Computed values

## HfNbSe2Te2 in P-3m1, on the lattice of HfTiSe2Te2
rVV10 results
average DOS within approximately ±0.2 eV of the Fermi level: 0.623 states/eV per atom

## GdTeSe2O in P4/nmm
LDA+U results
average DOS within approximately ±0.2 eV of the Fermi level: 0.140 states/eV per atom
spin polarization ratio near the Fermi energy: 0.12 %
maximum site-projected spin moment: 6.864 μB